DFT results

the aqueous cleavage of the Ge-Si bond of GeH2(SiH3)-SiH3 (a cluster model of SiGe) by water, 4 further explicit waters, in pure water, direct path with no adduct | ωB97M-V/SMD//B3LYP-D4 (remark: this method missed its lab check; a structure keeps a stray imaginary mode) | Gibbs energy of the first transition state relative to the separated reactants (2 Ge-O bonds form and Ge-Si breaks, 25 °C) 196.8 kJ/mol
amorphous GeO2, reaction Ge-O + NH3 → Ge-NH2 + H-O of one molecule with one Ge-O bond, at one 1.77 Å bond picked as typical, with the attacked Ge bonded to 4 O, and the leaving O to 2 Ge at an angle of 113° to the bond, before the molecule comes | r2SCAN+rVV10 (remark: a learned potential made the glass) | Bader charge on Ge at the site of attack 2.48 e | leaving O Bader charge -1.23 e
Ge_Ti in a-Ti35Al15N50, sample mean, one value per site | RPBE on r2SCAN geometries (remark: not checked against measurements; a learned potential made the glass; some hops don't start from their lowest state; sites were chosen for an easy hop of the host's atom) | vacancy exchange barrier with a neighboring Ti vacancy 0.40 eV
monoclinic Ga2O3, Fe incorporated on the Ga sublattice complexed with Sn incorporated on the Ga sublattice (FeGa–SnGa), charge +1, spin 5/2, on the Ga site with 6 O at a mean 2.00 Å and the Ga site with 6 O at a mean 2.00 Å, about C1 symmetry, nucleus: Fe with 6 O at 1.93 to 2.18 Å, part of the defect and with the most spin | r2SCAN on HSE06 geometries (remark: transition-metal guests' couplings missed their lab check; the orbital term is left out, and may be large) | A_iso(⁵⁷Fe) -16.4 MHz | anisotropic ⁵⁷Fe hyperfine coupling constant b (A∥ = a + 2b) 0.14 MHz
amorphous In-Ga-Zn oxide (In:Ga:Zn = 3:2:1), O atom (neighbours Ga at 1.91 Å (which has 5 O), In at 2.10 Å (6 O), In at 2.18 Å (6 O), In at 2.20 Å (6 O)), defect-free, quenched sample 5, 1 eV broadening, energy scale calibrated to ZnO's measured peak | r2SCAN with half a core hole (remark: not checked against measurements; a learned potential made the glass) | O K-edge absorption cross section at the 1st of 3 peaks 1.04 Mb | peak absorption cross section at the oxygen K edge (2nd peak out of 3) 0.98 Mb | O K-edge XANES intensity at the top of peak 3 of 3 (as a cross section) 0.92 Mb
atomic Si(ads) on the Si-terminated (001) plane of MnP-type PdSi, ideal surface with the energetically preferred termination | r2SCAN + transition-state theory with r2SCAN vibrations (remark: this method missed its lab check on pure metals' adatoms; its lowest form is Si vacancy plus 2 × Si adatom; a lower path may exist; a lower form of the defect may exist; may depend on the cell's size; this ideal face wouldn't be stable in equilibrium; an unusually large prefactor, for which the harmonic approximation is untested) | log10[Dd (cm²/s)] across [010] at T = 300 °C -10.3
In-Ga-Zn oxide (amorphous, 3:1:1 metal atomic ratio), O atom (neighbours Ga at 1.88 Å (which has 5 O), Ga at 2.00 Å (5 O), In at 2.17 Å (6 O)), melt-quench model no. 5, without defects, 1 eV smearing, energy calibration from the experimental ZnO peak position | r2SCAN with a full core hole (remark: not checked against measurements; a learned potential made the glass) | O K-edge absorption cross section at the 1st of 2 peaks 1.41 Mb | peak absorption cross section at the oxygen K edge (2nd peak out of 2) 0.71 Mb
hexagonal La2O3 (P-3m1), Ge on La's site, net spin 1 μB at charge -2 and 0 μB at charge -3 | HISS + one-dimensional multiphonon theory with HSE06 coupling (remark: one charge is never the lowest (negative U); it has rearranged away from the named sites; such values missed their lab check badly, and real capture can be far faster) | direct non-radiative multiphonon capture cross-section for electrons at 300 K, defect initially in charge state -2 6.3e-18 cm²
In-Ga-Zn oxide (amorphous, 1:1:4 metal atomic ratio), O atom (bonded to 1 Ga and 2 Zn; 2.54 Å from the defect) at an O vacancy with one H 3.6 Å away (charge -1; as H on metal; the missing O was bonded to 2 In and 2 Zn; the metals nearest to the vacant site are In at 1.8 Å, In at 2.1 Å, Zn at 2.3 Å, Zn at 2.4 Å and In at 3.5 Å) | r²SCAN (remark: not checked against measurements; a learned potential made the glass; it may ionize in a larger cell; metals trap two of the electrons, and in HSE06 such forms are almost never as stable as charge +1; without the cell's charged background, about 0.2 eV higher per unit of positive charge; with the core hole its sign may differ) | O 1s XPS binding energy shift (initial-state approximation) referenced to the mean of all O sites in the defect-free film -0.31 eV | O 1s binding energy shift without final-state effects, relative to the same atom in the absence of the defect -0.07 eV
ZnO, Ga incorporated on the Zn sublattice complexed with a missing Zn atom (GaZn–VZn), overall spin moment 1 μB when the defect charge is 0, 0 μB when it is -1 | r2SCAN + one-dimensional multiphonon theory with HSE06 coupling (remark: from an extrapolated curve; near or past the s-wave limit, so it only shows fast capture; depends on where the coupling is taken; such values missed their lab check badly, and real capture can be far faster) | direct multiphonon-emission cross section for valence-band hole capture at 300 K, q = -1 2.1e-13 cm²
Al(hfac) adsorbed on Al-terminated θ-CuAl2(001) precovered with 8.2 F per nm², 1.83 nm² cell, hfac: hexafluoroacetylacetonate | rev-vdW-DF2 (remark: the surface itself rearranges; may include a further rebuilding of the surface) | ΔΦ_ads -0.04 eV | highest unscaled harmonic adsorbate frequency ω_max 3129 1/cm
OSG network (SiCOH) of composition Si27C18O45H54 with 1.5 silicon atoms per CH3 group, one H2O molecule, at one cell's bottleneck, in a ring of 12 Si and 12 O atoms, centred 2.22 Å from the nearest atom of the undisturbed glass, closest contact H to H 1.95 Å | r2SCAN on r2SCAN+rVV10 geometries (remark: not checked against measurements; the glass is a bond-switching model; a lower path may be missing) | overall permeation barrier along the optimal minimum-energy path (MEP) through the glass, referenced to the isolated gas species 0.24 eV | migration energy Em (deepest site to the peak of the lowest-barrier path across the glass) 0.57 eV
amorphous SiO2 with a surface OH density of 4.1 nm⁻², band of the O-C stretch of CH3 bonded to O (mixed with the Si-O stretch of O bonded to C and Si; the higher in wavenumber of 2 such; one mode per cell) at the reacting site after the step O-H* + SiPh(OMe)3 → O-SiPh(OMe)2* + MeOH, 1.5 nm² per periodic cell | r2SCAN+rVV10 (remark: one small patch, and a learned potential made the glass; the product may have lower forms) | average length of the bonds undergoing the stretching vibration 1.426 Å | Cartesian harmonic force constant k coupling the two atoms along their bond 20.6 eV/Å² | band composition (share of the assigned motion) 69 %
amorphous Ga-Zn oxide (Ga:Zn = 1:1), O atom (neighbours Ga at 1.93 Å (which has 5 O), Zn at 2.00 Å (5 O), Zn at 2.01 Å (4 O), Zn at 2.06 Å (4 O)), defect-free, quenched sample 2, 1 eV broadening, energy scale calibrated to ZnO's measured peak | r2SCAN with a full core hole (remark: such values missed their lab check; a learned potential made the glass) | O K-edge XANES onset energy at σ = 0.25 Mb 532.42 eV | intensity-weighted mean energy of the O K-edge absorption (528–548 eV) 538.90 eV | E_peak (O K-edge XAS, peak 1 of 3) 534.5 eV | energy of the 2nd of 3 peaks in the O K-edge XANES 537.0 eV | hν at O K-edge XAS peak 3 of 3 543.7 eV
a-InGaO (In:Ga = 1:5), O atom (neighbours Ga at 1.82 Å (which has 4 O), Ga at 1.85 Å (4 O), Ga at 1.91 Å (4 O); 2.44 Å from the defect) at an O vacancy (charge +2; the missing O was bonded to 3 Ga; nearest metals Ga at 2.1 Å, Ga at 2.4 Å, Ga at 3.0 Å, Ga at 3.1 Å and Ga at 3.6 Å), broadening width 1 eV, energies corrected to reproduce the experimental peak in ZnO | r2SCAN with a full core hole (remark: such values missed their lab check; a learned potential made the glass; includes a lasting rearrangement of the glass) | O K-edge XANES onset energy at σ = 0.25 Mb 533.04 eV | intensity-weighted mean energy of the O K-edge absorption (528–548 eV) 538.84 eV | E_peak (O K-edge XAS, peak 1 of 2) 535.4 eV | energy of the 2nd of 2 peaks in the O K-edge XANES 538.0 eV
TaSi2 (P6_222), vacancy-mediated Y diffusion, at a Ta lattice site with a paired Ta vacancy, rich limits bounded by the pure elements or by spontaneously forming vacancies, no competing compounds included | r²SCAN (remark: this method missed its lab check; an upper bound; diffusion in real samples may be far faster) | Ea for diffusion, equilibrium cv, Ta-rich 9.04 eV | Ea for diffusion, equilibrium cv, Si-rich 7.66 eV
amorphous In-Ga oxide (In:Ga = 3:1), 12 O atoms (those within 4 Å of the defect) at an O vacancy (charge +2; the missing O was bonded to 3 In and 1 Ga; nearest metals In at 2.1 Å, Ga at 2.4 Å, In at 2.5 Å, In at 2.7 Å and Ga at 3.3 Å) | r²SCAN (remark: not checked against measurements; a learned potential made the glass; without the cell's charged background, about 0.2 eV higher per unit of positive charge) | average initial-state O 1s BE shift vs. the same atoms in the defect-free cell 0.16 eV
(001)-oriented polar orthorhombic Hf0.5Zr0.5O2 film (space group Pca2_1) between two short-circuited RuAl(110) electrodes, 8 cation planes thick, ordered alloy, CsCl-type RuAl strained to fit the film, abrupt single-domain model, polarization counted from cubic fluorite, with 1/2 O removed for each outermost cation at its top interface, polarized away from the top interface | RPBE on r2SCAN+rVV10 geometries (remark: not checked against measurements; includes any change in the interface's reconstruction) | formation energy of the O-deficient interface from the stoichiometric one, referenced to O2 at 0 K without correction 3.08 eV per O removed
HfZrO4 (Pc), missing O atom complexed with a H interstitial (v_O–H_i), 2Hf+2Zr-coordinated O site (mean 2.19 Å), net spin polarization 1 μB in the 0 charge state and 0 μB in the -1 charge state, 0 state taken in its metastable configuration | DD-r2SCAN (remark: one charge is never the lowest (negative U); one vibration describes it poorly; the host also self-traps holes; such values missed their lab check) | FWHM at 0 K of the luminescence from hole capture by a centre of charge -1 0.51 eV
GaAl7N8 (Cm), Au incorporated on the Ga sublattice (AuGa), ordered alloy | HSE06 | no-phonon line energy for hole trapping by the defect in charge state -2 2.62 eV | relaxation energy E_rel (hole capture, initial charge -2) 0.53 eV | ⟨ħω⟩ (h⁺ capture, initial q = -2) 74 meV | lower limit on the Huang–Rhys factor for hole capture by a center of charge -2 7.1 | classical barrier ΔEb for non-radiative hole capture in the -2 charge state 2.05 eV | Eem (radiative h⁺ capture, initial charge -2) 2.09 eV
Ga3AlP4 (P-43m), Pd incorporated on the Ga sublattice (PdGa), ordered alloy | DD-RSH-CAM | emission linewidth at 300 K for electron capture by the 0 charge state 0.25 eV
α-Al2O3(0001), hydroxylated, 15.3 bridging OH groups/nm², reaction O-AlEt2* + OH → O-AlEt(OH)* + Et (ligand's substitution by a radical; following O-H* + AlEt3 → O-AlEt2* + C2H6; the grafted Al is bonded to one O and one OH of the surface), in-plane supercell area 1.37 nm² | HSE06-D3(BJ)//r2SCAN+rVV10 (remark: not checked against measurements) | overall reaction energy, from separated reactants to separated products -2.41 eV
Ag_i in a-C:H with 36 at.% H, +1 charge state, Fermi level at the middle of the gap, averaged over supercells using the most stable site in each | DD-PBE0 on r2SCAN geometries (remark: not checked against measurements; the glass is a bond-switching model) | solution energy relative to a free Ag atom -0.05 eV
Ni(CH2CHCH2)2 adsorbed on Ni-terminated δ-Ni2Si(100) (axes b < a < c) precovered with 2.9 CH2CHCH2 per nm², slab cell with a surface area of 1.05 nm² | RPBE//rev-vdW-DF2 (remark: the same calculation in rev-vdW-DF2 missed its lab check on clean surfaces) | adsorption energy E_ads (negative = bound) 1.34 eV | change in adsorption energy relative to the clean surface (positive = weaker binding) 2.71 eV
In-Ga-Zn oxide (amorphous, 2:1:3 metal atomic ratio), Zn atom (bonded to 4 O; 3.67 Å from the defect) at an O vacancy holding one H (charge +1; as H on metal; the missing O was bonded to 1 In, 1 Ga and 2 Zn; nearest metals Zn at 1.8 Å, Zn at 1.9 Å, In at 2.2 Å, Ga at 2.3 Å and Zn at 3.4 Å) | HSE06 on r2SCAN geometries (remark: such values missed their lab check; a learned potential made the glass) | nuclear quadrupole coupling constant C_Q of ⁶⁷Zn -30.9 MHz
monoclinic ZrO2 (P21/c), Sc on Zr's site next to Y on Zr's site, charge -1, spin 1/2, about C1 symmetry | DD-PBE0 on HSE06 geometries (remark: this charge is never the stable one) | total spin population on the O atoms 1.03 electrons | total spin population on the Sc atoms -0.01 electrons | total spin population on the Y atoms -0.01 electrons | total spin population on the Zr atoms -0.02 electrons
a-InGaO (In:Ga = 1:1), In atom (bonded to 6 O at 2.05 to 2.49 Å), quenched, defect-free, sample ID 5 | LAK on r2SCAN geometries (remark: such values missed their lab check, which had only other elements; a learned potential made the glass; the sign means little, as η is near 1) | QCC C_Q for In-115 136 MHz
Al(N,N'-diisopropylacetamidinate)(CH3)* → Al(CH3)* + N,N'-diisopropylacetamidinate* on Al-terminated NiAl(100), iPr-amd: N,N'-diisopropylacetamidinate | r2SCAN+rVV10//rev-vdW-DF2 (remark: the same calculation in rev-vdW-DF2 missed its lab check; DFT didn't follow the whole path) | Ea from the adsorbed reactant 1.09 eV
a-InGaO (In:Ga = 2:1), O atom (of a hydroxyl; neighbours Ga at 1.96 Å (which has 5 O), Ga at 2.28 Å (5 O), In at 2.28 Å (6 O); H at 0.990 Å; 0.99 Å from the defect) at interstitial H (charge +1; as a hydroxyl; nearest metals Ga at 2.4 Å, In at 2.6 Å, Ga at 2.7 Å, In at 2.7 Å and Ga at 2.8 Å), broadening width 1 eV, energies corrected to reproduce the experimental peak in ZnO | r2SCAN with half a core hole (remark: not checked against measurements; a learned potential made the glass) | O K-edge absorption cross section at the 1st of 2 peaks 0.91 Mb | peak absorption cross section at the oxygen K edge (2nd peak out of 2) 1.62 Mb
MoCo2B4 (Immm) | r2SCAN + spin-orbit coupling + Boltzmann transport (remark: the same calculation in r2SCAN missed its lab check) | EMFP at 295 K, ∥ a (ρλ product / phonon-limited resistivity) 12.8 nm | b-axis electron mean free path at 295 K, ρλ/ρph 12.7 nm | c-axis electron mean free path at 295 K, ρλ/ρph 14.9 nm | current-weighted electron mean free path along the a axis at 295 K 14.7 nm | current-weighted average electronic mean free path in the b direction at 295 K 14.1 nm | current-weighted electron MFP along c at 295 K 16.0 nm
Ge(111), with one H on each top Ge atom, etch step (*Ge)SiH3 → *GeH + SiH2(g) (SiH2 leaving), 1.25 nm² cell | rev-vdW-DF2//r2SCAN+rVV10 (remark: r2SCAN+rVV10 missed its lab check on desorption) | reaction energy ΔE with the products at infinite separation 2.91 eV
tetragonal rutile SnO2, Tc incorporated on the Sn sublattice (TcSn), most stable geometry for each charge state | HSE06 (remark: the supercell may bias an open shell's anisotropy; not checked against measurements) | minimum principal component of the elastic dipole tensor for q = 0 (positive = expansive) -4.0 eV | intermediate eigenvalue of the elastic dipole tensor in charge state 0 (positive for lattice expansion) -3.9 eV | largest principal value of the elastic dipole tensor in charge state 0 (positive for lattice expansion) -3.5 eV